The Nb–vacancy complex (Nb_Hf–V_O) in baddeleyite-type hafnium(IV) oxide (at the O site with 3 Hf neighbors (average distance 2.08 Å), spin moment 1 μB in the -2 charge state and 2 μB in the -3 charge state, with the -2 charge state in a metastable structure) was studied in HISS + one-dimensional multiphonon theory with HSE06 coupling (remark: a lower electronic state was found; the spin is unsure; the carrier changes its orbital on the way; such values missed their lab check badly, and real capture can be far faster), where its direct multiphonon capture cross-section at 300 K (electron capture at charge -2) equals 2.6e-19 cm².